DFT results

According to r2SCAN meta-GGA, MoAlB₄ (P6/mmm, No. 191) has a minimum optical phonon frequency ω_min at the Γ point (imaginary modes negative) of 144.6 cm^-1. At the vdW-DF3-opt2 level, Rb₂TeF₄Br₂ (I4/mmm, No. 139) shows a bulk modulus K of 17 GPa. According to LMBJ, LaYGeMoO₈ (I-4, No. 82) has a conduction-band effective mass of 3.48 m_e. According to r2SCAN meta-GGA, BaSnO3 (Cmcm) has a highest Γ-point phonon frequency of the simulation cell of 650.1 cm^-1. At the PET-MAD-S 1.6 (machine-learned potential) level, CsYTeSe (R3m, No. 160) shows a bulk modulus K of 32 GPa. At the r2SCAN meta-GGA level, GaAlN₂ (R-3m, No. 166) (+2.4% [11-20] uniaxial strain) (remark: without LO-TO splitting) shows a highest Γ-point phonon frequency of 706 cm^-1. According to r2SCAN meta-GGA, NaBaAgSnTeS₃ (P1, No. 1) has a relative permittivity εr (electronic contribution, averaged over directions) of 5.567 and a direction-averaged n(0) of 2.360. At the r2SCAN meta-GGA level, Ta2V3Cr (R-3m) (on the lattice of Zr2V3Cr) (remark: without LO-TO splitting) shows a highest Γ-point phonon frequency of 327 cm^-1. According to DFT (PBEsol), Ca2IrPtN2 (Pmmm) has a V/N of 16.3 A^3/atom. According to r2SCAN meta-GGA, Al₂AsSb (P-4m2, No. 115) has a conduction-band effective mass of 0.18 m_e. According to DFT-LDA, HfTiMoNi (P4mm, No. 99) (lattice fixed to that of HfTiMoPd) has a density of electronic states g(E) within roughly 0.2 eV on either side of the Fermi level of 0.872 states/eV per atom and a mean Fermi velocity ⟨vF⟩ of 3.159 10⁵ m/s. According to PBEsol+U, Sr₂CdO₃ (I4/mmm, No. 139) (remark: doubtful) has a harmonic average of the effective mass of holes over crystal directions of 1.283 m_e. According to r²SCAN+D3(BJ), CsAlH4 (F-43m) has an enthalpy of formation of -0.27 eV per atom. Experimentally, CsAlH4 (phase not stated) has a formation enthalpy of -165 kJ/mol (298 K). According to SOGGA, RuZn₂Ga (P6₃/mmc, No. 194) has a calculated band gap Eg of 0.00 eV. At the DFT (PBEsol) level, HfRuSb (F-43m, No. 216) shows a V/N of 20.3 A^3/atom. According to optB88-vdW, MnRhTe (F-43m) (remark: without LO-TO splitting) has a highest Γ-point phonon frequency of 189 cm^-1.